Q: What does PBEsol on HSE06 geometries give for the mean line of the regular C atoms inside the 4H-SiC in a stack of nitrided SiO2 on the polar faces of 4H-SiC (remark: one small model of the interface)?
A: The SD of the initial-state C 1s CLS over atomic sites is 0.09 eV.